Simulation summary

optB88-vdW gives diamond-cubic germanium a bulk modulus of 59 GPa. In the lab, it shows a bulk modulus of 77.2 GPa (isothermal).
r2SCAN+rVV10 predicts that barium zinc fluoride (space group Cmc2₁) has an elastic constant C33 of 89.4 GPa, an elastic constant C44 of 20.3 GPa and an elastic constant C66 of 30.7 GPa.